Calculated properties

formula	space group	case	method	remark	result
Ni2Si	Pnma	dissolved Ag, rich limits set by the pure elements or spontaneous vacancies, ignoring other compounds	r2SCAN	not checked against measurements; the whole cell distorts, so it may depend on the cell's size; this route is in doubt	Ni-rich equilibrium activation enthalpy of interstitial diffusion, with its most stable site as the zero of energy 5.32 eV; Si-rich equilibrium activation enthalpy of interstitial diffusion, with its most stable site as the zero of energy 5.02 eV
cubic TiC	Fm-3m, cubic	Pd in solid solution, chemical-potential range limited by precipitation of the pure elements or by vacancies forming spontaneously, without other compounds as competing phases	RPBE on r2SCAN geometries	not checked against measurements	Ti-rich equilibrium activation enthalpy of interstitial diffusion, with its most stable site as the zero of energy 5.49 eV; C-rich equilibrium activation enthalpy of interstitial diffusion, with its most stable site as the zero of energy 5.99 eV
tetragonal Ti2N	P42/mnm, tetragonal	Zn in solid solution, chemical-potential range limited by precipitation of the pure elements or by vacancies forming spontaneously, without other compounds as competing phases	optB86b-vdW on r2SCAN geometries	not checked against measurements	Ti-rich equilibrium activation enthalpy of interstitial diffusion, with its most stable site as the zero of energy 0.65 eV; N-rich equilibrium activation enthalpy of interstitial diffusion, with its most stable site as the zero of energy 2.80 eV
hexagonal MoP	P-6m2, hexagonal	Ni in solid solution, chemical-potential range limited by precipitation of the pure elements or by vacancies forming spontaneously, without other compounds as competing phases	optB86b-vdW on r2SCAN geometries	not checked against measurements	Mo-rich equilibrium activation enthalpy of interstitial diffusion, with its most stable site as the zero of energy 2.95 eV; P-rich equilibrium activation enthalpy of interstitial diffusion, with its most stable site as the zero of energy 3.88 eV
hexagonal ZrB2	P6/mmm, hexagonal	Re in solid solution, chemical-potential range limited by precipitation of the pure elements or by vacancies forming spontaneously, without other compounds as competing phases	r2SCAN	not checked against measurements; may not be converged with the cell's size; this route is in doubt	Zr-rich equilibrium activation enthalpy of interstitial diffusion, with its most stable site as the zero of energy 9.61 eV; B-rich equilibrium activation enthalpy of interstitial diffusion, with its most stable site as the zero of energy 12.81 eV